## hydroxylated α-Al2O3(0001), with 15.3 bridging OH per nm², reaction O-BCl2* + H2O → O-BCl(OH)* + HCl (co-reactant's ligand exchange; following O-H* + BCl3 → O-BCl2* + HCl; the grafted B is bonded to one O of the surface), 1.37 nm² cell
rev-vdW-DF2//r2SCAN+rVV10 results
remark: r2SCAN+rVV10 missed its lab check on barriers; a lower path may exist
activation barrier (from the adsorbed state): 0.43 eV
transition-state energy (relative to the separated reactants): -0.23 eV
reverse barrier (from the adsorbed products): 0.79 eV
overall barrier (largest rise from any state to a later one, desorption included): 0.44 eV

## free-standing (112) slab of tetragonal (P42/nmc) ZrO<sub>2</sub> with 8 cation layers, planes indexed using lattice constants 3.6, 3.6, 5.2 Å, surface oxygen replaced by NH, 1 on each face of the 37 Å² cell
r2SCAN+rVV10 results
remark: not checked against measurements
change from the bulk in the spacing between cation layers 2 and 3 (counted from the surface, mean of both faces): 4.5 %
change from the bulk in the spacing between cation layers 3 and 4 (counted from the surface, mean of both faces): 1.1 %
change from the bulk in the spacing between cation layers 4 and 5 (counted from the surface, mean of both faces): -1.0 %

## zinc-blende ZnS (F-43m), point defect Co<sub>Zn</sub>
HSE06 hybrid DFT results
remark: this method missed its lab check on levels
emission width at 300 K (hole capture at charge -1): 0.30 eV

## gaseous FeCpMe(CO)2, name: dicarbonyl(cyclopentadienyl)(methyl)iron
G0W0@ωB97X-D3(BJ)//ωB97X-D3(BJ) results
remark: not checked against measurements
binding energy of occupied level 13 (counted from the highest, with levels of like energy grouped): 15.9 eV
binding energy of occupied level 14 (counted from the highest, with levels of like energy grouped): 18.1 eV
binding energy of occupied level 15 (counted from the highest, with levels of like energy grouped): 18.4 eV
binding energy of occupied level 16 (counted from the highest, with levels of like energy grouped): 18.6 eV
binding energy of occupied level 17 (counted from the highest, with levels of like energy grouped): 18.6 eV
binding energy of occupied level 18 (counted from the highest, with levels of like energy grouped): 21.2 eV

## short-circuited RuAl(110)/Hf<sub>0.5</sub>Zr<sub>0.5</sub>O<sub>2</sub>(001)/RuAl(110) capacitor with a ferroelectric Pca2_1 film, 8-cation-plane ordered film, CsCl-type RuAl strained to the film lattice, abrupt single-domain model, cubic fluorite as the zero of polarization, 1/2 O added for every outermost cation at the top interface, P directed away from it
RPBE on r2SCAN+rVV10 geometries results
remark: not checked against measurements
out-of-plane electric field in the film (negative if it opposes the polarization): 0.3 MV/cm

## near-interface Si dangling bond backed by three Si, SiO<sub>2</sub> on Si(001), model 3, 0.8 Å into the Si from interface 2, total charge 0, reaction: Si• + HCl → Si-Cl + H
r2SCAN+rVV10 results
remark: one path at one site in one model; the start was held apart, and is no minimum; the released atom ends up bonded, not free; may include a change elsewhere in the stack; not checked against measurements
forward barrier: 0.51 eV
reaction energy (final less initial state): -0.57 eV

## Ru-doped Σ3 (111)[1-10] symmetric tilt grain boundary in bcc W, W substitutional site, 2.0 Å off the boundary plane, 1 solute/0.70 nm²
r2SCAN meta-GGA results
remark: this method missed its lab check
segregation energy from a substitutional site in bulk W (negative if bound): -0.86 eV

## TiSi2 (Cmcm), dissolved Ir, rich limits set by the pure elements or spontaneous vacancies, ignoring other compounds
RPBE on r2SCAN geometries results
remark: the same calculation in r2SCAN missed its lab check
equilibrium activation energy of diffusion by Ti vacancies, from its most stable site (Ti-rich): 9.30 eV
equilibrium activation energy of diffusion by Si vacancies, from its most stable site (Ti-rich): 1.38 eV
equilibrium activation energy of diffusion by Ti vacancies, from its most stable site (Si-rich): 5.86 eV
equilibrium activation energy of diffusion by Si vacancies, from its most stable site (Si-rich): 2.07 eV